r²SCAN on r²SCAN+rVV10 geometries predicts that a surface Ru atom (bonded to 9 Ru, and to N and Si of the adsorbate; level with the adsorbate-free surface's top heavy atom) beside reacted trisilylamine (split into H6NSi3 (on Ru) and 3 × H (on Ru)) on bare Ru(0001) surface (θ = 0.99 nm⁻²) (remark: other products may be lower) has a net Bader charge of the ruthenium atom in the ground state of 0.10 e and a Bader charge of Ru with the core hole (hole charge included) of -0.20 e.

r²SCAN on r²SCAN+rVV10 geometries predicts that a surface Ru atom (bonded to 6 Al and 4 Ru, and to O of the adsorbate; 0.1 Å above the adsorbate-free surface's top heavy atom) beside intact adsorbed MeOH on bare RuAl(110) (coverage 1.00 per nm²) has a net Bader charge of the ruthenium atom in the ground state of -1.53 e and a Bader charge of Ru with the core hole (hole charge included) of -1.38 e.